Calculated properties

adsorbed BH<sub>2</sub>Br on Mo(110) was studied in optB88-vdW//rev-vdW-DF2 (remark: the same calculation in rev-vdW-DF2 missed its lab check on binding energies; some starts fell apart, so it may be short-lived), where its harmonic Gibbs free energy of adsorption at 10 Pa and 200 °C equals -1.54 eV, its harmonic Gibbs free energy of adsorption at 10 Pa and 300 °C equals -1.27 eV and its harmonic Gibbs free energy of adsorption at 10 Pa and 400 °C equals -1.01 eV.
HCHO adsorbed on Ru(10-15) was studied in optB88-vdW//rev-vdW-DF2 (remark: the same calculation in rev-vdW-DF2 missed its lab check on binding energies), where its harmonic Gibbs free energy of adsorption at 10 Pa and 200 °C equals -0.55 eV, its harmonic Gibbs free energy of adsorption at 10 Pa and 300 °C equals -0.31 eV and its harmonic Gibbs free energy of adsorption at 10 Pa and 400 °C equals -0.06 eV.
Within optB88-vdW//rev-vdW-DF2, SiH<sub>2</sub>I<sub>2</sub>(ads) on the mixed Mo–Si termination of tetragonal MoSi<sub>2</sub>(110) (remark: the same calculation in rev-vdW-DF2 missed its lab check on binding energies) is found to have a harmonic Gibbs free energy of adsorption at 10 Pa and 200 °C of -1.42 eV, a harmonic Gibbs free energy of adsorption at 10 Pa and 300 °C of -1.16 eV and a harmonic Gibbs free energy of adsorption at 10 Pa and 400 °C of -0.90 eV.